{"formula": "NdCrTeO6", "sg": "P-31c", "xc": "r2SCAN+U", "remark": "4f moments left out", "net magnetization [μB/atom]": 0.0}
{"formula": "Bi2 Cs2 Sn1", "sg": "Ibam", "xc": "r2SCAN+rVV10", "net magnetization [μB/atom]": 0.0}
{"formula": "B1 Na3 S3", "sg": "C2/c", "xc": "r2SCAN+rVV10", "net magnetization [μB/atom]": 0.0}
{"formula": "Mg1 Pt7", "sg": "Fm-3m", "xc": "r²SCAN", "net magnetization [μB/atom]": 0.0}
{"formula": "AlTi4N3 MAX phase", "xc": "r²SCAN", "net magnetization [μB/atom]": 0.0}
{"formula": "O4 Sc2 Y1", "sg": "Pm", "xc": "r²SCAN", "net magnetization [μB/atom]": 0.0}
{"formula": "As2 Mg1 Nd2 O2 Zn1", "sg": "P-4m2", "xc": "r2SCAN+rVV10", "remark": "4f moments left out", "net magnetization [μB/atom]": 0.0}
{"formula": "Al2 P1 Sb1", "sg": "P-4m2", "xc": "r²SCAN", "net magnetization [μB/atom]": 0.0}